dimer-reconstructed Si(100)-(2×1) surface with each dimer atom capped by one H, etch step (*Si)2SiBr2 + Br(g) → (*Si)SiBr3 + *Si• (Br• breaking the Si-Si back bond; once the site has reacted with 1 HBr), 1.18 nm² cell
functional: r2SCAN+rVV10
remark: a structure isn't fully relaxed; its electronic state is in doubt
r(Si-Br) at the TS, bond formed: 2.32 Å
Si-Si interatomic distance at the saddle point, a bond the reaction breaks: 2.74 Å
lower bound on the barrier's imaginary frequency along the reaction coordinate at the transition state: 28 cm^-1